Simulation summary

Task: estimate the DD-RSH-CAM result for an Au-on-As substitution (Au<sub>As</sub>) in As<sub>2</sub>Se<sub>3</sub> (C2/m) (Wyckoff position 4i, 3-fold coordinated by Se, average bond length 2.47 Å).
Answer: Au–Se nearest-neighbour bond length for charge -2 2.45 Å and distance of the Au atom from the lattice site, charge -2 1.08 Å